Calculations on an oxygen vacancy with N added, close to the interface between Al2O3 and As-terminated In0.5Ga0.5As(001) (1.0 Å into amorphous Al2O3 from interface 1, the upper As-terminated In0.5Ga0.5As(001) face against Al2O3) with HISS (remark: one site in one model; shallow levels aren't counted) yield a charge state stable throughout the band gap of In0.5Ga0.5As of -1 e.